DFT results

LAK on r²SCAN geometries predicts that a Zn atom (bonded to 4 O; 3.39 Å from the defect) at an O vacancy holding one H (charge -1; as H on metal; the missing O was bonded to 2 Ga and 1 Zn; nearest metals Ga at 1.9 Å, Zn at 2.1 Å, Ga at 2.7 Å, Ga at 3.1 Å and Zn at 3.4 Å) in amorphous InGaZnO4 (remark: such values missed their lab check; a learned potential made the glass; it may ionize in a larger cell; metals trap two of the electrons, and in HSE06 such forms are almost never as stable as charge +1) has a ⁶⁷Zn quadrupole coupling constant (C_Q) of 26.6 MHz.